Crystal & Symmetry & Functional & Density [g/cm^3] & ΔE vs. competing phases [meV/atom] & Crystal binding energy relative to isolated atoms [eV atom⁻¹] & Total DOS at the Fermi energy [per eV per atom] \\
\hline
Ag$_{2}$Sr$_{4}$C$_{6}$Se$_{5}$ & R32, rhombohedral & r2SCAN+rVV10 & 4.88 & 51 & 5.44 & 0.00 \\